| crystal | symmetry | method | lowest zone-centre optic mode frequency (negative when imaginary) [cm⁻¹] |
|---|---|---|---|
| Heusler HfPd2Sn | Fm-3m | DFT-r2SCAN | 89.37 |